DFT results

Formula; Space group; Theory; Theoretical band gap [eV]
NaLaTiNbO6; F-43m; r2SCAN; 0.0
Si4Sb3Br3; P21/m; r2SCAN; 0.0